Simulation summary

tetragonal ZnPd2MgLa (I-4m2, No. 119) was studied in AM05 (remark: doubtful: it includes the strain energy of another functional's geometry), where its ΔEf equals -0.57 eV atom⁻¹.
CdHgZn3S5 (R3m) was studied in r2SCAN+D3(BJ)-ATM+SOC, where its ΔEf equals -0.81 eV atom⁻¹.
Within vdW-DF3-opt2, wurtz-kesterite ZnLi2GeSe4 (remark: doubtful: it includes the strain energy of another functional's geometry) is found to have a ΔEf of -0.81 eV atom⁻¹.
tetragonal TaZr2Si2 (P4/mbm, No. 127) was studied in vdW-DF-cx, where its ΔEf equals -0.88 eV atom⁻¹.
Within r2SCAN+rVV10, monoclinic ordered Cs0.5Rb0.5H2N (Pm, No. 6) is found to have a ΔEf of -0.44 eV atom⁻¹.
Within r2SCAN, monoclinic Al2In4NAs5 (Pm, No. 6) is found to have a ΔEf of -0.33 eV atom⁻¹.
Within PBEsol, ZrTi3Mo6Cr2 (R3m) is found to have a ΔEf of -0.02 eV atom⁻¹.
hexagonal Al3Sr2Ge (P-6m2, No. 187) was studied in r2SCAN, where its ΔEf equals -0.41 eV atom⁻¹.